Computed values

crystal, symmetry, case, method, remark, result
AuAsTe, "C2/m, #12", "(001) surface plane, 13.1 Å film", PET-OMat-S (machine-learned potential), -, specific surface energy 0.0 J m-2
UAs, "Pm-3m, #221", "(110) surface plane, 14.6 Å film", DFT-LDA, -, density of states within about 0.2 eV of the Fermi energy 2.906 states/eV per atom; spin polarisation of the electronic states near the Fermi level 76.13 %; maximum spin magnetic moment on a single atom 2.368 Bohr magnetons
Sr2CdPAs, Cmc21, -, DFT (PBEsol), -, ΔE_f -1.0 eV atom⁻¹
SrMgLaIn, "F-43m, #216", "(110) surface plane, 14.0 Å film", hybrid DFT (HSE06), -, calculated band gap 0.0 eV
BaFeP, "P4/nmm, #129", "(100) surface plane, 13.3 Å film", DFT (PBEsol), -, density of states within about 0.2 eV of the Fermi energy 0.901 states/eV per atom
Nb6Mo5Ru, Immm, -, rev-vdW-DF2, doubtful: it includes the strain energy of another functional's geometry, ΔE_f -0.2 eV atom⁻¹
RbGeVCl6, "P312, #149", "(11-20) surface plane, 13.0 Å film", DFT (PBEsol), -, magnetic moment 0.2 μB per atom
MnNiCo6B4, "Amm2, #38", -, DFT (r2SCAN), -, ρ 8.056 g/cm^3; mean nearest-neighbour distance 2.086 angstrom; lattice parameter a 4.189 angstrom; lattice constant b 7.118 angstrom; lattice parameter c 7.057 angstrom; Mn–neighbour distance averaged over the 15 closest atoms 2.486 angstrom
Au3Ag12Cu, "P4/mmm, #123", "substitutional Pb impurity at the Ag site (Pb_{Ag}) (site 1 of 5), 1 in 24", r2SCAN+SOC, -, density of states within about 0.4 eV of the Fermi energy 0.294 states/eV per atom
ordered TiBr0.5I2.5, "Amm2, #38", -, HLE17, -, maximum spin magnetic moment on a single atom 1.045 Bohr magnetons
SrN6, "Fddd, #70", "substitutional O impurity at the N site (O_{N}) (3-fold site), 1 in 36", DFT (PBEsol), -, ΔE_sub -0.5 eV
InGa4NAs4, "Cm, #8", "neutral In-on-Ga antisite (In_{Ga}) (site 3 of 4), 30-atom cell, from the pure elements", DFT (PBEsol), -, E_f 0.5 eV